DFT results

With scalar-relativistic r²SCAN, we obtain for an isolated neutral N–Mo atom pair (lowest electronic state found, spin-unrestricted) a net number of unpaired spins (0.15 Å apart) of 1, a net number of unpaired spins (0.2 Å apart) of 1, a net number of unpaired spins (0.25 Å apart) of 1, a net number of unpaired spins (0.3 Å apart) of 1, a net number of unpaired spins (0.35 Å apart) of 1 and a net number of unpaired spins (0.4 Å apart) of 1. Calculations on an isolated neutral Rb–Re atom pair (lowest electronic state found, spin-unrestricted) with scalar-relativistic Hartree-Fock (remark: unlike r2SCAN's) yield a net number of unpaired spins (1.6 Å apart) of 2, a net number of unpaired spins (1.8 Å apart) of 4, a net number of unpaired spins (2 Å apart) of 4, a net number of unpaired spins (2.6 Å apart) of 6, a net number of unpaired spins (2.8 Å apart) of 6 and a net number of unpaired spins (3 Å apart) of 6. With scalar-relativistic r²SCAN, we obtain for an isolated neutral Zr–Tc atom pair (lowest electronic state found, spin-unrestricted) (remark: spin-contaminated, so the true ground state's may differ) a net number of unpaired spins (0.4 Å apart) of 1, a net number of unpaired spins (0.45 Å apart) of 1 and a net number of unpaired spins (2 Å apart) of 1. Calculations on an isolated pair of neutral Mo and Pd atoms (lowest electronic state found, spin-unrestricted) with scalar-relativistic r²SCAN yield a net number of unpaired spins (0.9 Å apart) of 4, a net number of unpaired spins (1 Å apart) of 4, a net number of unpaired spins (1.1 Å apart) of 4, a net number of unpaired spins (1.2 Å apart) of 2, a net number of unpaired spins (1.3 Å apart) of 2 and a net number of unpaired spins (1.4 Å apart) of 2. With scalar-relativistic LDA, we obtain for an isolated neutral Sc–Au atom pair (lowest electronic state found, spin-unrestricted) (remark: unlike r2SCAN's) a net number of unpaired spins (0.3 Å apart) of 2, a net number of unpaired spins (1.8 Å apart) of 0.00 and a net number of unpaired spins (2 Å apart) of 0.00. Calculations on an isolated neutral Se–Rh atom pair (lowest electronic state found, spin-unrestricted) with scalar-relativistic CCSD(T) (remark: unlike r2SCAN's) yield a net number of unpaired spins (1.4 Å apart) of 1. Calculations on an isolated pair of neutral Al and Pd atoms (lowest electronic state found, spin-unrestricted) with scalar-relativistic ωB97M-V (remark: unlike r2SCAN's) yield a net number of unpaired spins (0.35 Å apart) of 1 and a net number of unpaired spins (0.7 Å apart) of 1. Calculations on an isolated pair of neutral Ru and Cd atoms (lowest electronic state found, spin-unrestricted) with scalar-relativistic LDA (remark: unlike r2SCAN's) yield a net number of unpaired spins (0.8 Å apart) of 0.00, a net number of unpaired spins (1.6 Å apart) of 0.00, a net number of unpaired spins (2.2 Å apart) of 2 and a net number of unpaired spins (2.4 Å apart) of 2.